Simulation summary

Calculations on tetragonal Al₈W [I4/mmm] with MACE-MPA-0 (machine-learned potential) yield a volume of 15.8 Å³ per atom. With DFT (PBEsol), we obtain for NiGaF6 [R-3] (spins ferromagnetic) a volume of 11.2 Å³ per atom. Calculations on Ti3WC2N2 [R-3m] with PET-OMAD-S (machine-learned potential) yield a volume of 9.7 Å³ per atom. With MACE-MPA-0 (machine-learned potential), we obtain for triclinic SnAg₂BeTe₄ [P1] a volume of 31.2 Å³ per atom.